{"formula": "amorphous In-Ga oxide (In:Ga = 1:2)", "case": "Ga atom (neighbours O at 1.87, 1.92, 1.96 and 2.00 Å; H at 1.70 Å; nearest metal In at 3.05 Å; 1.7 Å from the defect) at an O vacancy with one H 2.7 Å away (charge -1; as H on metal; the missing O was bonded to 1 In and 2 Ga; the metals nearest to the vacant site are Ga at 0.8 Å, In at 2.3 Å, Ga at 2.8 Å, Ga at 3.2 Å and Ga at 3.5 Å)", "xc": "r2SCAN", "remark": "not checked against measurements; a learned potential made the glass; metals trap two of the electrons, and in HSE06 such forms are almost never as stable as charge +1; without the cell's charged background, about 0.2 eV higher per unit of positive charge; with the core hole its sign may differ", "initial-state Ga 1s binding-energy shift (relative to its element's mean in the defect-free film) [eV]": -0.15, "initial-state Ga 1s binding-energy shift (relative to the same atom without the defect) [eV]": -0.09}
{"formula": "4H-SiC", "sg": "P6₃mc, #186", "case": "native carbon interstitial adjacent to substitutional boron on the silicon site, lowest formation energy configuration for each q", "xc": "HSE06", "remark": "not checked against measurements", "change in formation energy at a hydrostatic volume change of -1.5% (charge +1, Fermi level at the valence band top) [meV]": 44, "change in formation energy at a hydrostatic volume change of +1.5% (charge +1, Fermi level at the valence band top) [meV]": -44, "change in formation energy at -2% biaxial strain in the (001) plane (charge +1, Fermi level at the valence band top) [meV]": 226, "change in formation energy at +2% biaxial strain in the (001) plane (charge +1, Fermi level at the valence band top) [meV]": -110, "change in formation energy at -1% strain under uniaxial stress along [100] in the most favourable orientation (charge +1, Fermi level at the valence band top) [meV]": -24, "change in formation energy at +1% strain under uniaxial stress along [100] in the most favourable orientation (charge +1, Fermi level at the valence band top) [meV]": -67}